First-principles data

Task: estimate the DFT (r2SCAN) result for B2CTe (space group I-42d).
Answer: atomic volume 11.5 Å3/atom

Task: estimate the DFT-PBEsol result for tetragonal Ag2AuTlTiS4 (space group P-42m) (remark: doubtful: the cell and its end members may not have kept one structure).
Answer: alloy formation enthalpy from the P-43m parent compounds Ag3TlTiS4 and Au3TlTiS4 0.140 meV per atom